DFT results

KCeGeS4 (P21) by r2SCAN+rVV10 shifted to the HSE06 gap -> long-wavelength refractive index 2.05, clamped-ion dielectric permittivity ε(∞) 4.20, real refractive index (589 nm) 2.10, optical anisotropy Δn in the long-wavelength limit 0.080, birefringence Δn at 589 nm 0.092, reciprocal dispersive power 29
V₃Ni₁₂Al (P-6m2, #187) by r2SCAN meta-GGA -> saturation magnetic polarisation Js 0.098 T, spin polarisation at the Fermi level 27 %
Mg₄NiAg₂ (R-3m, #166) by r2SCAN meta-GGA -> Ni 3d electron count per atom (filled states) 9.1, barycentre of the filled part of the Ni 3d band referenced to the Fermi energy -1.34 eV, Ag 4d electron count per atom (filled states) 9.9, barycentre of the filled part of the Ag 4d band referenced to the Fermi energy -5.48 eV
CaAcRhZn (Amm2, #38) by r2SCAN meta-GGA -> interband contribution to ε2 at 0.5 eV 70, interband contribution to ε2 at 0.75 eV 46, interband contribution to ε2 at 1 eV 28, interband contribution to ε2 at 1.25 eV 28, interband contribution to ε2 at 1.5 eV 24, interband contribution to ε2 at 2 eV 17
Mo₃As₇ (Im-3m, #229) by r2SCAN meta-GGA -> reflectance at 450 nm 56 %, reflectance at 550 nm 53 %, reflectance at 633 nm 48 %, reflectance at 650 nm 47 %
KLaTeS (R3m) by r2SCAN+SOC -> valence-band spin splitting 0.00 meV, magnitude of the conduction-band spin splitting 0.00 meV, SOC-induced spin-splitting parameter α (conduction band) 0.08 eV Å
AgAu₄Zn₁₅ (P4/mmm, #123) by r2SCAN meta-GGA -> volume-normalized absorption cross section of a small nanosphere in water (400–700 nm) 10 μm²/μm³, volume-normalized absorption cross section of a small nanosphere in water (700–1350 nm) 1.6 μm²/μm³
TiZnSn (Cmmm, #65) by r2SCAN meta-GGA -> calculated band-gap energy (incl. SOC) 0.00 eV